r2SCAN + transition-state theory with r2SCAN vibrations predicts that orthorhombic yttrium monosilicide [Cmcm] (0.2 atomic percent excess yttrium) (remark: this method missed its lab check on diffusion in compounds; a lower path may exist) has an Ea(Y, ∥ c, 300 °C) for net transport, non-tracer of 2.48 eV, a log10 of the mass-transport (non-tracer) diffusion coefficient of Y along the c axis in cm²/s at 100 °C of -36.9, a log10 of the mass-transport (non-tracer) diffusion coefficient of Y along the c axis in cm²/s at 300 °C of -25.2, a log10 of the mass-transport (non-tracer) diffusion coefficient of Y along the c axis in cm²/s at 400 °C of -21.9, a D0,c(Y), net-transport diffusivity, not tracer of 0.0005 cm²/s and an activation volume for net-transport (non-tracer) diffusion of Y along the c axis of 0.32 atomic volumes.